Computed values

According to r2SCAN+rVV10, bilayer PtSe2 in antiparallel alignment as it slides from the AbC AcB to the AbC BaC configuration (under +2% biaxial strain, stacking listed bottom to top, anions in uppercase) (remark: not checked against measurements) has an energy of a shear domain wall (Frenkel-Kontorova model) of 0.952 eV/nm, an energy of a tensile domain wall (Frenkel-Kontorova model) of 1.529 eV/nm and a width of a tensile domain wall (Frenkel-Kontorova model) of 4.93 nm.